## hexagonal AlLa3S7V (space group #173), temperature: 300 K
r2SCAN results
a-axis κph within one 100 nm crystallite: 1.2 W m⁻¹ K⁻¹
phonon thermal conductivity in the b direction inside one 100 nm grain: 1.2 W m⁻¹ K⁻¹
c-axis κph within one 100 nm crystallite: 2.2 W m⁻¹ K⁻¹

## orthorhombic Bi2CaSrZn (space group #36), temperature: 600 K
r2SCAN+rVV10 results
a-axis κph within one 100 nm crystallite: 0.76 W m⁻¹ K⁻¹
phonon thermal conductivity in the b direction inside one 100 nm grain: 0.55 W m⁻¹ K⁻¹
c-axis κph within one 100 nm crystallite: 0.46 W m⁻¹ K⁻¹